Crystal	Case	Functional	Remark	Reacting H···N separation at the transition state [Å]	Reacting Hf···O separation at the transition state [Å]	Reacting O···H separation at the transition state [Å]	Reacting Hf···N separation at the transition state [Å]
OH-terminated amorphous HfO2 (6.7 OH nm⁻²)	reaction O-H* + Hf(NMe2)4 → O-Hf(NMe2)3* + HNMe2 (Hf(NMe2)4 = tetrakis(dimethylamido)hafnium) at a full inhibitor layer of bis(dimethylamino)dimethylsilane (bound by SiMe2(NMe2)2 + H* → SiC4H12N* + C2H7N; 1.7 per nm²), 1.19 nm² cell	r²SCAN+rVV10	includes a rearrangement of the surface; one patch of a glass that a learned potential made	1.46	2.19	1.10	2.30